{"formula": "SiO2 glass", "case": "one H2O molecule", "xc": "transition-state theory on rev-vdW-DF2 on r²SCAN+rVV10 geometries", "remark": "the same calculation in r2SCAN+rVV10 missed its lab check on average over such films; a learned potential made the glass; uncertain by an order of magnitude or more; a real film may be far more permeable; in some cells what the saddle joins is unconfirmed, or the barrier is only a lower bound for its path, or the gas only turns or shifts at the saddle, or one of the path's saddles is unconfirmed, so the barrier may be too low, or the top is approximate, as no saddle converged, or a lower path may be missing", "decadic logarithm of the gas permeability coefficient in mol/(m s Pa), low-concentration limit, 200 °C, median of 5 model cells": -18.6, "decadic logarithm of the gas permeability coefficient in mol/(m s Pa), low-concentration limit, 400 °C, median of 5 model cells": -17.5, "decadic logarithm of the gas permeability coefficient in mol/(m s Pa), low-concentration limit, 900 °C, median of 5 model cells": -16.3}